HSE06 predicts that a neutral indium vacancy defect (Vac_In) (site 5 of 5) in In5AlPSb5 in P1, #1 (pure-element reservoirs, 36-atom supercell) (remark: doubtful: it includes the strain energy of another functional's geometry) has an E_f of 2.93 eV. r2SCAN+SOC predicts that a neutral zinc vacancy defect (Vac_Zn) in intermetallic Ba4Mg3Zn in P4/mmm, #123 (pure-element reservoirs, 32-atom supercell) (remark: doubtful: it includes the strain energy of another functional's geometry) has an E_f of 0.51 eV. r2SCAN+SOC predicts that a neutral tungsten antisite on the molybdenum site (W_Mo) (next to 2 Ta and 6 W) in intermetallic TaW5Mo6 in Immm, #71 (pure-element reservoirs, 24-atom supercell) (remark: doubtful: it includes the strain energy of another functional's geometry) has an E_f of 0.08 eV. r2SCAN+SOC gives neutral interstitial boron (B_i) in strontium palladium silicide (SrPd4Si2) in P42/mnm, #136 (pure-element reservoirs, 28-atom supercell) (remark: doubtful: it includes the strain energy of another functional's geometry) an E_f of 1.16 eV. HSE06 gives a neutral molybdenum vacancy defect (Vac_Mo) in intermetallic Ta4MoCr in P4/mmm, #123 (pure-element reservoirs, 24-atom supercell) (remark: doubtful: it includes the strain energy of another functional's geometry) an E_f of 2.75 eV. r2SCAN gives a neutral manganese antisite on the indium site (Mn_In) in intermetallic MnCu4In in P63mc, #186 (pure-element reservoirs, 36-atom supercell) an E_f of 0.50 eV. PET-OMAD-S (machine-learned potential) predicts that a neutral Te vacancy in Sr4SbTe3 in Pm-3m (32-atom cell, from the pure elements) has an E_f of 1.47 eV. PBEsol gives a neutral zinc antisite on the hafnium site (Zn_Hf) (13-fold site) in Hf3Pt2PdZnIn2 in Cm, #8 (pure-element reservoirs, 27-atom supercell) (remark: doubtful: it relaxed to a cell whose proportions differ from the given one's by over 8%) an E_f of 1.65 eV. HSE06 predicts that a neutral Au-on-Cu antisite (site 1 of 5) in AuCu5Sn3Bi3 in P3m1 (36-atom cell, from the pure elements) (remark: doubtful: it includes the strain energy of another functional's geometry) has an E_f of -0.20 eV. PET-MAD-S 1.6+D3(BJ) (machine-learned potential) gives a neutral Ag vacancy in Ba2CaAg2S4 in C2/m (36-atom cell, from the pure elements) an E_f of 0.55 eV. PBEsol gives a neutral Ti-on-Rh antisite in TiRhCu4 in F-43m (24-atom cell, from the pure elements) an E_f of 0.70 eV. OFR2 gives a neutral palladium vacancy defect (Vac_Pd) in intermetallic SrPdAuGa2 in Cmme, #67 (pure-element reservoirs, 30-atom supercell) (remark: doubtful: it includes the strain energy of another functional's geometry) an E_f of 1.51 eV.